Computed values

Compound & Symmetry & System & Theory & Remark & Result \\
\hline
monoclinic hafnium oxide & P2$_1$/c, monoclinic & Hf-site Sr neighboring an interstitial Cu atom, most favourable atomic arrangement for each defect charge & DFT-HSE06 & not checked against measurements & minimum eigenvalue of the elastic dipole tensor P(q = +1), electron chemical potential at the VBM (positive for a defect that expands the host) 19.6 eV; elastic dipole tensor, middle principal component, q = +1, E$_F$ at VBM, positive if the defect expands the lattice 24.2 eV; largest principal value of the elastic dipole tensor in charge state +1 with the Fermi level at the VBM (positive for lattice expansion) 34.4 eV \\
3C-SiC & F-43m & N on C's site next to a vacancy of Si, in its lowest form at each charge & DFT-HSE06 & the spin is unsure; not checked against measurements & algebraically smallest eigenvalue of P$_{ij}$, the elastic dipole tensor, in the 0 charge state (positive if the crystal expands) -2.8 eV; middle principal value of the elastic dipole tensor P$_{ij}$ at q = 0 (positive = expands the crystal) -0.8 eV; P$_1$ in the 0 charge state (elastic dipole principal values ordered P$_1$ ≥ P$_2$ ≥ P$_3$, positive for dilatation of the crystal) 7.2 eV \\
silicon (Si) & - & substitutional Sb impurity neighboring an interstitial N atom, most favourable atomic arrangement for each defect charge & DFT-r2SCAN & - & minimum eigenvalue of the elastic dipole tensor P(q = +1), electron chemical potential at the VBM (positive for a defect that expands the host) 0.7 eV; elastic dipole tensor, middle principal component, q = +1, E$_F$ at VBM, positive if the defect expands the lattice 11.2 eV; largest principal value of the elastic dipole tensor in charge state +1 with the Fermi level at the VBM (positive for lattice expansion) 20.0 eV \\
aluminum nitride (AlN) & - & N-site S neighboring Al-site Zn, most favourable atomic arrangement for each defect charge & DFT-r2SCAN & not checked against measurements & algebraically smallest eigenvalue of P$_{ij}$, the elastic dipole tensor, in the 0 charge state (positive if the crystal expands) 18.3 eV; middle principal value of the elastic dipole tensor P$_{ij}$ at q = 0 (positive = expands the crystal) 19.8 eV; P$_1$ in the 0 charge state (elastic dipole principal values ordered P$_1$ ≥ P$_2$ ≥ P$_3$, positive for dilatation of the crystal) 19.9 eV \\
α-Al2O3 & R-3c & C on O's site next to Zr on Al's site, in its lowest form at each charge & DFT-r2SCAN & not checked against measurements & minimum eigenvalue of the elastic dipole tensor P(q = +1), electron chemical potential at the VBM (positive for a defect that expands the host) 18.1 eV; elastic dipole tensor, middle principal component, q = +1, E$_F$ at VBM, positive if the defect expands the lattice 22.9 eV; largest principal value of the elastic dipole tensor in charge state +1 with the Fermi level at the VBM (positive for lattice expansion) 33.2 eV \\
monoclinic zirconia & - & Zr-site Mo, most favourable atomic arrangement for each defect charge & DFT-r2SCAN & the supercell may bias an open shell's anisotropy; not checked against measurements & algebraically smallest eigenvalue of P$_{ij}$, the elastic dipole tensor, in the 0 charge state (positive if the crystal expands) -5.9 eV; middle principal value of the elastic dipole tensor P$_{ij}$ at q = 0 (positive = expands the crystal) -5.3 eV; P$_1$ in the 0 charge state (elastic dipole principal values ordered P$_1$ ≥ P$_2$ ≥ P$_3$, positive for dilatation of the crystal) -2.5 eV \\
tetragonal germanium dioxide & - & Ge-site Ga neighboring Ge-site Si, most favourable atomic arrangement for each defect charge & DFT-HSE06 & the supercell may bias an open shell's anisotropy; not checked against measurements & minimum eigenvalue of the elastic dipole tensor P(q = +1), electron chemical potential at the VBM (positive for a defect that expands the host) -5.9 eV; elastic dipole tensor, middle principal component, q = +1, E$_F$ at VBM, positive if the defect expands the lattice 0.5 eV; largest principal value of the elastic dipole tensor in charge state +1 with the Fermi level at the VBM (positive for lattice expansion) 8.7 eV \\
gallium nitride (GaN) & - & Ga-site Cd neighboring Ga-site Fe, most favourable atomic arrangement for each defect charge & DFT-r2SCAN & not checked against measurements & minimum eigenvalue of the elastic dipole tensor P(q = -1), electron chemical potential at the VBM (positive for a defect that expands the host) 10.7 eV; elastic dipole tensor, middle principal component, q = -1, E$_F$ at VBM, positive if the defect expands the lattice 10.8 eV; largest principal value of the elastic dipole tensor in charge state -1 with the Fermi level at the VBM (positive for lattice expansion) 12.7 eV \\
bixbyite yttrium oxide & - & interstitial Fe atom, in the lowest-lying minimum on its diffusion path & DFT-r2SCAN & a rival form or path lies close; the supercell may bias an open shell's anisotropy; not checked against measurements & algebraically smallest eigenvalue of P$_{ij}$, the elastic dipole tensor, in the 0 charge state (positive if the crystal expands) 4.8 eV; middle principal value of the elastic dipole tensor P$_{ij}$ at q = 0 (positive = expands the crystal) 4.8 eV; P$_1$ in the 0 charge state (elastic dipole principal values ordered P$_1$ ≥ P$_2$ ≥ P$_3$, positive for dilatation of the crystal) 7.2 eV \\
MgO & Fm-3m & Al on Mg's site next to Li on Mg's site, in its lowest form at each charge & HSEsol & not checked against measurements & algebraically smallest eigenvalue of P$_{ij}$, the elastic dipole tensor, in the 0 charge state (positive if the crystal expands) -5.9 eV; middle principal value of the elastic dipole tensor P$_{ij}$ at q = 0 (positive = expands the crystal) -4.8 eV; P$_1$ in the 0 charge state (elastic dipole principal values ordered P$_1$ ≥ P$_2$ ≥ P$_3$, positive for dilatation of the crystal) -4.7 eV \\
rutile SnO2 & P42/mnm & Cr on Sn's site, in its lowest form at each charge & DD-r2SCAN & the supercell may bias an open shell's anisotropy; not checked against measurements & minimum eigenvalue of the elastic dipole tensor P(q = -1), electron chemical potential at the VBM (positive for a defect that expands the host) -7.2 eV; elastic dipole tensor, middle principal component, q = -1, E$_F$ at VBM, positive if the defect expands the lattice -5.4 eV; largest principal value of the elastic dipole tensor in charge state -1 with the Fermi level at the VBM (positive for lattice expansion) -3.6 eV \\
gallium arsenide (GaAs) & - & As-site N neighboring Ga-site Sn, most favourable atomic arrangement for each defect charge & DFT-r2SCAN & - & algebraically smallest eigenvalue of P$_{ij}$, the elastic dipole tensor, in the 0 charge state (positive if the crystal expands) -8.4 eV; middle principal value of the elastic dipole tensor P$_{ij}$ at q = 0 (positive = expands the crystal) -8.4 eV; P$_1$ in the 0 charge state (elastic dipole principal values ordered P$_1$ ≥ P$_2$ ≥ P$_3$, positive for dilatation of the crystal) -1.2 eV \\
α-quartz silica & - & Si-site As neighboring the Si vacancy, most favourable atomic arrangement for each defect charge & DD-r2SCAN & depends on the cell's size; the supercell may bias an open shell's anisotropy; not checked against measurements & minimum eigenvalue of the elastic dipole tensor P(q = +1), electron chemical potential at the VBM (positive for a defect that expands the host) -26.6 eV; elastic dipole tensor, middle principal component, q = +1, E$_F$ at VBM, positive if the defect expands the lattice 1.6 eV; largest principal value of the elastic dipole tensor in charge state +1 with the Fermi level at the VBM (positive for lattice expansion) 13.1 eV \\
hafnium silicate (HfSiO$_4$) & I4$_1$/amd, tetragonal & interstitial N atom, in the lowest-lying minimum on its diffusion path & DFT-PBEsol & not checked against measurements & minimum eigenvalue of the elastic dipole tensor P(q = +3), electron chemical potential at the VBM (positive for a defect that expands the host) 2.3 eV; elastic dipole tensor, middle principal component, q = +3, E$_F$ at VBM, positive if the defect expands the lattice 13.0 eV; largest principal value of the elastic dipole tensor in charge state +3 with the Fermi level at the VBM (positive for lattice expansion) 18.7 eV \\
sinoite (disilicon dinitride oxide) & - & Si-site B neighboring N-site C, most favourable atomic arrangement for each defect charge & DD-r2SCAN & not checked against measurements & algebraically smallest eigenvalue of P$_{ij}$, the elastic dipole tensor, in the 0 charge state (positive if the crystal expands) -26.6 eV; middle principal value of the elastic dipole tensor P$_{ij}$ at q = 0 (positive = expands the crystal) -5.8 eV; P$_1$ in the 0 charge state (elastic dipole principal values ordered P$_1$ ≥ P$_2$ ≥ P$_3$, positive for dilatation of the crystal) 3.2 eV \\
zirconium silicate (ZrSiO$_4$) & I4$_1$/amd, tetragonal & O-site F neighboring Si-site P, most favourable atomic arrangement for each defect charge & DD-r2SCAN & the pair may not be bound; not checked against measurements & minimum eigenvalue of the elastic dipole tensor P(q = +2), electron chemical potential at the VBM (positive for a defect that expands the host) -0.2 eV; elastic dipole tensor, middle principal component, q = +2, E$_F$ at VBM, positive if the defect expands the lattice 0.1 eV; largest principal value of the elastic dipole tensor in charge state +2 with the Fermi level at the VBM (positive for lattice expansion) 4.9 eV \\
indium phosphide (InP) & - & P-on-In antisite defect neighboring a P-on-In antisite defect, most favourable atomic arrangement for each defect charge & DD-r2SCAN & - & minimum eigenvalue of the elastic dipole tensor P(q = -2), electron chemical potential at the VBM (positive for a defect that expands the host) -10.9 eV; elastic dipole tensor, middle principal component, q = -2, E$_F$ at VBM, positive if the defect expands the lattice -6.7 eV; largest principal value of the elastic dipole tensor in charge state -2 with the Fermi level at the VBM (positive for lattice expansion) 2.9 eV \\
HZO (HfZrO$_4$) & Pc, monoclinic & Hf-site Ta neighboring the Hf vacancy, ordered alloy, lowest-energy configuration for each charge state & DFT-HSE06 & not checked against measurements & minimum eigenvalue of the elastic dipole tensor P(q = -1), electron chemical potential at the VBM (positive for a defect that expands the host) -7.1 eV; elastic dipole tensor, middle principal component, q = -1, E$_F$ at VBM, positive if the defect expands the lattice 0.7 eV; largest principal value of the elastic dipole tensor in charge state -1 with the Fermi level at the VBM (positive for lattice expansion) 7.2 eV \\
c-indium oxide & - & O-site N neighboring In-site Si, most favourable atomic arrangement for each defect charge & DD-r2SCAN & not checked against measurements & minimum eigenvalue of the elastic dipole tensor P(q = +4), electron chemical potential at the VBM (positive for a defect that expands the host) 4.4 eV; elastic dipole tensor, middle principal component, q = +4, E$_F$ at VBM, positive if the defect expands the lattice 9.5 eV; largest principal value of the elastic dipole tensor in charge state +4 with the Fermi level at the VBM (positive for lattice expansion) 18.5 eV \\
calcium fluoride (CaF$_2$) & Fm$\bar{3}$m, cubic & interstitial Al atom, in the lowest-lying minimum on its diffusion path & DFT-HSE06 & a rival form or path lies close; not checked against measurements & minimum eigenvalue of the elastic dipole tensor P(q = +1), electron chemical potential at the VBM (positive for a defect that expands the host) 11.1 eV; elastic dipole tensor, middle principal component, q = +1, E$_F$ at VBM, positive if the defect expands the lattice 11.1 eV; largest principal value of the elastic dipole tensor in charge state +1 with the Fermi level at the VBM (positive for lattice expansion) 17.1 eV \\
niobium (Nb) & - & Mg-vacancy complex, in the lowest-lying minimum on its diffusion path & DFT-r2SCAN & a rival form or path lies close; the same calculation in PBEsol missed its lab check & lowest principal value of the force dipole tensor (positive when it dilates the crystal) -10.0 eV; median of the three elastic dipole tensor eigenvalues (positive when the crystal tends to expand) -4.0 eV; elastic dipole tensor, max. principal value (> 0 for expansion) -4.0 eV \\
rhombohedral lanthanum aluminate & - & La-site Ca neighboring O-site N, most favourable atomic arrangement for each defect charge & DD-r2SCAN & rough, as the host's stress is far from linear; not checked against measurements & minimum eigenvalue of the elastic dipole tensor P(q = +2), electron chemical potential at the VBM (positive for a defect that expands the host) -1.1 eV; elastic dipole tensor, middle principal component, q = +2, E$_F$ at VBM, positive if the defect expands the lattice 4.3 eV; largest principal value of the elastic dipole tensor in charge state +2 with the Fermi level at the VBM (positive for lattice expansion) 21.0 eV \\